unsupported (111) nanosheet comprising 5 cationic layers of orthorhombic Pca21-ZrO$_2$, polar along c, F⁻ addition (positive face) paired with O-to-F exchange (negative face), 2 of each per cell, in-plane area 46 Å² by r2SCAN on r2SCAN+rVV10 geometries (remark: not checked against measurements; includes the effect of the field from its faces' net charge) -> surface excess energy per unit area, averaged over the top and bottom surfaces and referenced to the crystal and free HF and H$_2$O at 0 K 0.323 J/m², total energy referenced to the monoclinic (P21/c) bulk crystal and isolated HF and H$_2$O at T = 0 K 142.3 meV per cation, per-pair energy of placing charges on the bare film's surfaces by reaction with HF and elimination of H$_2$O (negative means energetically favourable) -2.928 eV
sodium–argon neutral-atom pair in isolation, lowest-lying state found, measured from the free-atom dissociation limit by scalar-relativistic Hartree-Fock (remark: not checked against measurements) -> V(r = 0.9 Å) 81.88 eV, V(r = 1 Å) 58.82 eV, V(r = 1.1 Å) 43.24 eV, V(r = 1.2 Å) 31.56 eV, V(r = 1.3 Å) 22.55 eV, V(r = 1.4 Å) 15.81 eV
copper (110) surface, bare before adsorption, with 11.2 × 10¹⁴ Br atoms/cm² adsorbed, surface area of 0.72 nm² per cell by r2SCAN+rVV10 (remark: a rebuilt layer, which a real surface needn't reach) -> initial mean Bader charge of surface Cu later bonded to 1 added Br -0.01 e, Q$_{Bader}$ (mean, after modification) of surface Cu bonded to 1 added Br 0.13 e, mean Cu–Cu back-bond length before modification, for back bonds that stay intact, surface Cu bonded to 1 of the added Br 2.511 Å, mean bond distance from surface Cu carrying 1 added Br to its back-bonded Cu neighbours, intact bonds, after modification 2.514 Å
initially bare amorphous InGaZnO4, after replacing 3.4 O per nm² by S, reaction O(surface) + H2S(g) → S(surface) + H2O(g), 1.16 nm² cell by HSE06//r2SCAN+rVV10 (remark: not checked against measurements; one patch of a glass that a learned potential made) -> coverage-averaged reaction energy, 0 → this coverage -1.26 eV, interval-averaged reaction energy (coverage from 1.7/nm² to the current coverage) -1.08 eV